Within r²SCAN, an In atom (with a share of the trapped electrons; neighbours O at 2.13, 2.17, 2.31 and 2.51 Å; nearest metal In at 2.84 Å; 1.59 Å from the defect) at an O vacancy holding one H (charge -1; as H on metal; the missing O was bonded to 2 In and 2 Zn; nearest metals In at 1.6 Å, In at 2.0 Å, Zn at 2.1 Å, Zn at 3.2 Å and Zn at 3.5 Å) in amorphous mixed oxide of indium, gallium and zinc in the atomic proportions 5:1:3 (remark: such values missed their lab check, which had only other elements; a learned potential made the glass; metals trap two of the electrons, and in HSE06 such forms are almost never as stable as charge +1) is found to have a ¹¹⁵In nuclear quadrupole coupling constant (C_Q) of 279 MHz and an EFG tensor asymmetry of 0.74.
Within binary-encounter-Bethe (BEB) theory on G0W0 levels//ωB97X-D3(BJ), gaseous AsBr3 (name: arsenic tribromide) (remark: not checked against measurements) is found to have a Maxwellian electron-impact ionization rate coefficient at T_e = 2 eV of 5.7e-16 m³/s, a Maxwellian electron-impact ionization rate coefficient at T_e = 3 eV of 4.7e-15 m³/s, a Maxwellian electron-impact ionization rate coefficient at T_e = 5 eV of 2.9e-14 m³/s and a Maxwellian electron-impact ionization rate coefficient at T_e = 10 eV of 1.4e-13 m³/s.
Within HSE, nitrogen vacancy near the a-Al2O3/a-Si3N4 interface (distance to interface 2 = 3.1 Å, in a-Si3N4, Si coordination number 3) (remark: one site in one model; the carrier is trapped on other atoms nearby; not converged with the cell's size; this method missed its lab check) is found to have an effective correlation energy U for defect charge q = +2 of -0.48 eV and an effective correlation energy U for defect charge q = +1 of 3.26 eV.
Within r²SCAN, an In atom (bonded to 5 O; to 6 O without the defect; 1.93 Å from the defect) at an O vacancy (charge 0; the missing O was bonded to 1 In, 1 Ga and 1 Zn; nearest metals Ga at 1.6 Å, Zn at 1.6 Å, In at 1.9 Å, Ga at 3.5 Å and Ga at 3.6 Å) in a-InGaZnO4 (cooling rate 3 K/ps) (remark: not checked against measurements; a learned potential made the glass; with the core hole its sign may differ) is found to have an In 1s binding energy shift in the initial-state approximation, relative to the In mean in the pristine film of 0.62 eV and an initial-state In 1s core-level shift (CLS) from the same atom's binding energy in the pristine structure of 0.50 eV.
H interstitial near the amorphous HfO2/amorphous In2O3 interface (depth of 3.2 Å in amorphous In2O3 from interface 1, 1 O neighbor(s) in charge state +1, 1 In neighbor(s) in charge state -1) was studied in TASK (remark: one site in one model; includes a wider rearrangement of the stack; not converged with the cell's size; the same calculation in HSE06 missed its lab check), where its effective correlation energy U for defect charge q = 0 equals -6.05 eV.
Within RPBE ΔSCF on r2SCAN+rVV10 geometries, a C atom (in CH2; bonded to 2 H, and to 3 Cu of the surface) of the adsorbed product of the step Me* → CH2* + H* (earlier: Me is adsorbed alone) on bare Cu(111) surface (surface coverage 1.14 nm⁻²) (remark: the product may have lower forms) is found to have a BE(C 1s) relative to the Fermi edge with single-line experimental calibration of 282.71 eV.
Al on Hf's site next to C on O's site in HfZrO4 (Pc) (polar orthorhombic phase, Hf and Zr in alternate (001) planes, charge 0, at a 3-fold site of O, C1 symmetry) was studied in HSE06 at r2SCAN's lattice, where its bond length r(C–O) in the defect centre equals 1.467 Å and its ⟨d(Al–O)⟩ over 2 O neighbors of the defect Al equals 1.791 Å.
Within HSE, Ge on Si's site near the interface of SiO2 on Si0.75Ge0.25(001) strained to Si (5.8 Å into the amorphous SiO2 from interface 1, at a site bonded to 4 O) (remark: one site in one model; shallow levels aren't counted) is found to have a defect charge q stable over the whole Si0.75Ge0.25 bandgap of 0.00 e.
Within PBEsol on HSE06 geometries, Rh replacing Hf in baddeleyite-type HfO2 (charge -2, spin 1/2, about C1 symmetry, nucleus: O with 2 Hf at 2.00 to 2.09 Å and 1 Rh at 2.12 Å, 2.12 Å from the atom with the most spin) is found to have a ¹⁷O isotropic hyperfine coupling constant of -21.2 MHz, an axial component of the ¹⁷O hyperfine tensor, (A∥ − A_iso)/2 of -2.95 MHz, an oxygen-17 quadrupole coupling constant (QCC) of -3.43 MHz and a net spin within the atom's Voronoi cell of 0.020 electrons.
Within HSE, an O vacancy with added 2 H near the interface of SiO2 on the polar faces of 4H-SiC (model 3) (0.8 Å into the amorphous SiO2 from interface 1, the Si face, (0001), of 4H-SiC against SiO2) (remark: one site in one model; this method missed its lab check) is found to have an isotropic 29Si hyperfine parameter at the most spin-polarized atom in charge state +1 of -620.0 MHz.
Within rev-vdW-DF2, an ordered monolayer of the sulfonic acid C4H10O3S (R-SO3H → RSO3* + ½ H2, R = butyl) on bare TiN(100) (4.48 molecules per nm², 2 per cell) (remark: this kind of calculation missed its lab check; such changes were mostly too negative) is found to have a work function difference (coated minus uncoated) of 1.03 eV.
The reaction Se-Se + HCl → Se-Cl + H-Se of one molecule with one Se-Se bond in GeSe2 glass (at one typical 2.35 Å bond, attacked Se bonded to 1 Se and 1 Ge, leaving Se bonded to 1 Se and 1 Ge at 99° to the bond) was studied in r2SCAN+rVV10 (remark: this method missed its lab check on reaction energies; a learned potential made the glass), where its reaction energy relative to the gas-phase molecule and the pristine glass (negative = exothermic) equals 0.60 eV.
Within r2SCAN with HSE06 band edges, Co replacing Sc in bixbyite Sc2O3 (substitutional site 8a, coordination number 6 with O ligands, mean bond length at the site 2.12 Å) (remark: a further charge may be stable; this method missed its lab check) is found to have a highest thermodynamically stable charge state of 2 e and a lowest stable charge state of -2 e.
Within RPBE//rev-vdW-DF2, the elementary step Si2H6* → SiH3SiH2* + H* on the F-precovered (5.1 per nm²) Si-terminated PtSi(011) surface, axes b < a < c (cell cross-section 1.58 nm^2) (remark: it may split as it lands; the reactant is unbound in this method, so this means little) is found to have a transition-state energy relative to the adsorbed reactant of 0.49 eV.
Within LAK on r2SCAN geometries, an O atom (bonded to 1 Ga and 2 Zn; 3.70 Å from the defect) at an O vacancy holding one H (charge +1; as H on metal; the missing O was bonded to 1 Ga and 3 Zn; nearest metals Zn at 2.0 Å, Zn at 2.0 Å, Ga at 2.1 Å, Zn at 2.1 Å and Ga at 3.2 Å) in amorphous gallium-zinc oxide (1:1 Ga:Zn) (remark: such values missed their lab check; a learned potential made the glass) is found to have a ¹⁷O quadrupolar coupling constant C_Q of 2.88 MHz.
Within r²SCAN, Zn2SnO4 (P4122) with Ta on 25% of the Sn sites (3.1×10²¹ cm⁻³) (periodic array of neutral dopants, at the undoped r2SCAN lattice, no spin-orbit coupling) (remark: not checked against measurements) is found to have a centroid of the lowest Ta d-derived conduction-band level above the VBM of 4.10 eV, a lower band edge of the lowest Ta d resonance in the conduction band, referenced to the valence band maximum of 3.85 eV, an upper edge of the lowest Ta d-derived band in the conduction band, above the VBM of 4.26 eV, a filling fraction of the lowest-lying Ta d state in the conduction band of 10 % and a localisation on the Ta atom of the lowest Ta d band in the conduction band of 59 %.
the gas-phase dissociative electron attachment e⁻ + Te(tBu)Cl → TeCl⁻ + tBu was studied in CCSD(T)//ωB97X-D3(BJ) (remark: not checked against measurements), where its thermodynamic threshold (T = 0 K) equals -0.19 eV.
The ligand transfer F* + AlCl3 → Cl* + AlFCl2, which hands Cl to the added Zr atom (originally bonded to 6 F) on β-phase ZrF4(100) with a single added ZrF4 unit (1.54 nm^2 surface supercell) was studied in RPBE//r2SCAN+rVV10 (remark: not checked against measurements), where its energy of adsorption before the reaction step (negative if bound) equals -0.18 eV, its energy of reaction between the separated reactants and the separated products equals 0.12 eV, its energy of the adsorbed product state with respect to the separated reactants equals 0.55 eV and its E_des of the gaseous product equals -0.43 eV.
the aqueous cleavage of the Si-Si bond of SiH(SiH3)2-SiH3 (a cluster model of silicon) by HF2⁻ (no further explicit waters, etchant at 1 mol/L, direct path with no adduct) was studied in r2SCAN-D4/SMD//B3LYP-D4 (remark: this method missed its lab check; the change with temperature is unreliable; B3LYP-D4 and ωB97M-V disagree, so the saddle may be misplaced; a lower path may exist; with so few waters the barrier may be far off), where its log10 of the Eyring rate constant per bond (s⁻¹) at 80 °C and 1 M etchant equals -0.9.
the reaction Ru(C6H6)(chd)* → Ru(chd)* + C6H6* on Ru(10-15) precovered with 5.9 CO per nm² (1.69 nm² cell, chd: 1,3-cyclohexadiene) was studied in optB88-vdW//rev-vdW-DF2 (remark: the same calculation in rev-vdW-DF2 missed its lab check on clean surfaces' barriers; an adsorbate's ring lies on the surface, and has nearly left its metal; the barrier may be too high, as the path starts above the reactants' lowest state), where its transition-state energy relative to the adsorbed reactant equals 0.57 eV.
An O atom (in O4Ru; bonded to Ru, and to Si of the surface) of reacted RuO4 (turned into CH3O4Ru (with CH3 from the slab, on Si)) on α-cristobalite SiO2(101) with 4.9 Si-CH3 per nm² (coverage 0.61 per nm²) was studied in PBEsol ΔSCF on r2SCAN+rVV10 geometries (remark: not checked against measurements; other products may be lower), where its O 1s XPS chemical shift referenced to the O atom bonded to Ru in the free RuO4 molecule equals -2.83 eV.
P replacing Si adjacent to Ge replacing Si in beta-Si3N4 (total magnetization (μB): 0 for q = +1, 1 for q = 0) was studied in r2SCAN + one-dimensional multiphonon theory with HSE06 coupling (remark: one charge is never the lowest (negative U); from an extrapolated curve; near or past the s-wave limit, so it only shows fast capture; such values missed their lab check badly, and real capture can be far faster), where its electron trapping cross-section at room temperature, direct multiphonon mechanism, trap charge +1 before capture equals 2e-12 cm².
The band of the skeletal bend at N bonded to two C, Ge and Hf (mixed with the Ge-N stretch of N bonded to two C, Ge and Hf; skeletal bend at Hf bonded to two Ge and three N; the 2nd highest in wavenumber of 3 such; 3 modes per cell) at the reacting site after the step Hf(NEtMe)4 → Hf(NEtMe)3* + NEtMe* on adsorbate-free Ge(100) with tilted dimers in a p(2×2) arrangement (supercell cross-section 1.3 nm²) was studied in r2SCAN+rVV10 (remark: the product may have lower forms), where its lowest harmonic frequency in the band equals 452 cm^-1, its max. harmonic freq. in the band equals 492 cm^-1, its band position in the harmonic approximation with the electric vector perpendicular to the surface equals 467 cm^-1 and its infrared absorption wavenumber (harmonic approx., in-plane field) equals 472 cm^-1.
the reaction ScI3(gas) + 5/6 Si3H8(gas) ⟶ ScSi(solid) + 3/2 SiI2(gas) + 10/3 H2(gas) was studied in ωB97M-V with measured sublimation enthalpies and rev-vdW-DF2's formation energy of the solid (remark: this method missed its lab check), where its reaction enthalpy at 298 K equals 1.74 eV.